compound	space group	system	theory	remark	result	experiment
orthorhombic Au2SiSe3	Imm2, No. 44	-	DFT-PBEsol	-	electronic DOS in a window of about ±0.2 eV centered on the Fermi energy 0.283 states/eV per atom	-
YInN2	Pmn21	-	DFT (r2SCAN)	-	calculated band-gap energy 1.52 eV	-
rhombohedral Cd4ZnSe2Te3	R3m, No. 160	-	HSE03	-	calculated minimum direct band gap 0.786 eV	-
orthorhombic AuBiOS	Cmme, No. 67	-	DFT-PBEsol	-	electronic DOS in a window of about ±0.2 eV centered on the Fermi energy 0.045 states/eV per atom; G_VRH 28.40 GPa; Young's modulus (Voigt–Reuss–Hill average) 77.14 GPa; νH 0.358; isotropic aggregate VP 3.499 km/s; transverse elastic wave velocity in the polycrystal 1.645 km/s	-
monoclinic NaAgGe2H6	Pm, No. 6	-	r2SCAN+D3(BJ)	-	electron effective mass m* 0.47 m0	-
orthorhombic Rb3TaS2Se2	Fmm2, No. 42	-	DFT (r2SCAN)	-	ΔEf -1.42 eV atom⁻¹	-
orthorhombic La2PdCu	Amm2, No. 38	-	MACE-MPA-0 (machine-learned potential)	without LO-TO splitting	highest Γ-point phonon frequency 113 1/cm	-
orthorhombic FrLiHgTeSe	C222_1, No. 20	-	mBEEF	-	electron effective mass m* 0.16 m0	-
cubic PdBi2	Pa-3, No. 205	-	DFT (LDA)	-	ΔEf -0.19 eV atom⁻¹	-
rhombohedral Ta2Nb3W	R-3m, No. 166	-	DFT-PBEsol	-	ΔEf 0.09 eV atom⁻¹	-
rhombohedral SrCdO2	R-3m, No. 166	on the lattice of SrCaO2	hybrid DFT (HSE06)	-	calculated minimum direct band gap 3.445 eV	-
tetragonal Be2Hg2ZnS5	I-4m2, No. 119	-	PET-MAD-S 1.6 (machine-learned potential)	-	volume per atom 19.6 A^3/atom	-
tetragonal ordered Ba0.25Ca0.75Se	P4/mmm, No. 123	at 6 GPa	AM05	-	volume per atom 25.9 A^3/atom	-
rhombohedral MgCd3Zn3S7	R3m, No. 160	-	PET-OMat-S (machine-learned potential)	-	bulk modulus B 58 GPa	-
L12 YAl3	Pm-3m	-	DFT (LDA)	doubtful: it includes the strain energy of another functional's geometry	ΔE relative to P63/mmc -3.49 meV/atom	-
cubic ordered VW0.5Mo0.5	Fm-3m, No. 225	-	optB86b-vdW	-	electronic DOS in a window of about ±0.2 eV centered on the Fermi energy 0.744 states/eV per atom; average Fermi velocity 6.100 10⁵ m/s	-
Li4BaAs2	R-3m	-	hybrid DFT (HSE06)	-	calculated band-gap energy 1.25 eV	-
L12 Pt3Sn	Pm-3m, No. 221	+2% biaxial strain in the (001) plane	PBEsol+SOC	-	electronic DOS in a window of about ±0.2 eV centered on the Fermi energy 0.313 states/eV per atom; average Fermi velocity 2.611 10⁵ m/s	-
triclinic Zn2Cd2SeS3	P1, No. 1	-	hybrid DFT (HSE06)	without LO-TO splitting	highest Γ-point phonon frequency 327 1/cm	-
tetragonal La3O4I	P4/mmm, No. 123	-	r2SCAN+D3(BJ)-ATM	-	ΔEf -3.53 eV atom⁻¹	-
tetragonal BaAg2SiSe4	I-42m, No. 121	+1.5% biaxial strain in the (001) plane	HISS	-	calculated band-gap energy 1.56 eV	unstrained BaAg2SiSe4 (tetragonal, I-42m): band gap = 1.83 eV
trigonal InGa3PSb3	P3m1, No. 156	-	DFT (LDA)	-	calculated band-gap energy 0.00 eV	-
monoclinic RbCu2AgTeSe	Cm, No. 8	-	MS2	doubtful: it includes the strain energy of another functional's geometry	ΔE_mix vs. P3m1 RbCu3TeSe and P3m1 RbAg3TeSe -6.41 meV/atom	-
tetragonal ordered Mg0.25Cd0.75S	I-42m, No. 121	-	hybrid DFT (HSE06)	-	volume per atom 24.7 A^3/atom	-